Crystal  Symmetry  System  Functional  Result  measured
Ti2NiLi5  I4/mmm  -  r2SCAN meta-GGA  density 2.585 g/cm³; mean distance to the nearest neighbour 2.609 Å; lattice constant a 3.690 Å; lattice constant c 17.85 Å; mean distance from the Li site to its 12 nearest neighbours 2.775 Å  -
orthorhombic P  Immm  under 4 GPa pressure  r2SCAN+D3(BJ)  density 3.730 g/cm³; mean distance to the nearest neighbour 2.291 Å; mean distance from the P site to its first shell of neighbours 2.291 Å  P (yellow, I-43m) at ambient pressure: density 1.828 g/cm³
AgCu2GaTe4  I-42m  -  r2SCAN meta-GGA  density 6.147 g/cm³; mean distance to the nearest neighbour 2.585 Å; lattice constant a 6.099 Å; lattice constant c 11.84 Å; mean distance from the Cu site to its 4 nearest neighbours 2.553 Å  -
Sn7Si2C  R3m  -  r2SCAN meta-GGA  density 5.210 g/cm³; mean distance to the nearest neighbour 2.569 Å; lattice constant a 4.310 Å; lattice constant c 53.44 Å; mean distance from the Sn site to its first shell of neighbours 2.712 Å  -
Nb4CdGaC2  P-6m2  -  r2SCAN meta-GGA  density 7.913 g/cm³; mean distance to the nearest neighbour 2.367 Å; lattice constant a 3.158 Å; lattice constant c 14.04 Å; mean distance from the Cd site to its 12 nearest neighbours 3.114 Å  -
cubic ordered HfZrMo0.75W0.25Ir  P-43m  ε_biax = +3% in the (001) plane  r2SCAN meta-GGA  density 13.08 g/cm³; mean distance to the nearest neighbour 2.880 Å; shortest distance from Mo to its first shell of neighbours 2.879 Å; longest distance from Mo to its first shell of neighbours 2.882 Å; strain normal to the (001) plane -1.948 %  -
orthorhombic CdSrBaP2  Cmc21  -  r2SCAN meta-GGA  density 4.614 g/cm³; mean distance to the nearest neighbour 2.853 Å; lattice constant a 4.432 Å; lattice constant b 17.26 Å; lattice constant c 7.517 Å; mean distance from the Cd site to its 4 nearest neighbours 2.719 Å  -
monoclinic Pb3Pt3STe5  Cm  -  r2SCAN meta-GGA  density 8.879 g/cm³; mean distance to the nearest neighbour 2.708 Å; lattice constant a 20.50 Å; lattice constant b 3.998 Å; lattice constant c 8.892 Å; β of the conventional cell 105.6 °  -